Q: What does DFT-PBEsol give for the Te(I) defect in KI (space group Immm, orthorhombic) (12.5% Te doping, -2.25% biaxial strain in the (110) plane)?
A: The a-axis lattice constant is 4.849 Å, the b is 5.088 Å, the length of lattice vector c is 6.857 Å, the mean distance between the dopant and its 6 nearest neighbours is 3.505 Å and the volume change per atom is 0.642 %.

Task: estimate the DFT-PBE result for the Ga(Zn) defect in HgZnSTe (space group Pmm2, orthorhombic) (substitution level 1/8).
Answer: a-axis lattice constant 4.217 Å, b 4.359 Å, length of lattice vector c 6.158 Å, mean distance between the dopant and its 4 nearest neighbours 2.531 Å and volume change per atom 1.156 %

Task: estimate the DFT-PBE result for BaCaSi4 (space group P2/m, monoclinic).
Answer: a-axis lattice constant 5.201 Å, b 4.010 Å and length of lattice vector c 6.864 Å

Task: estimate the DFT (r2SCAN) result for Mg2SnPBr3 (space group P4/mmm).
Answer: a-axis lattice constant 5.619 Å, length of lattice vector c 5.681 Å, mass density 4.056 g/cc, mean nearest-neighbour (NN) spacing 2.809 Å and mean separation ⟨d⟩ between magnesium and its 6 closest neighbors 2.820 Å